Calculated properties

| formula | symmetry | theory | remark | energy of formation [eV/atom] |
|---|---|---|---|---|
| ZrSc5VTe2 | Amm2 | DFT-LDA | - | -0.60 |
| tetragonal ordered AgAl0.5Ga0.5Te2 | I-4 | WC | doubtful: it includes the strain energy of another functional's geometry | -0.25 |
| orthorhombic Ti2CO6 | C222 | DFT (PBEsol) | - | -2.33 |
| ScInSe3 | P3m1 | optB88-vdW | doubtful: it includes the strain energy of another functional's geometry | -1.14 |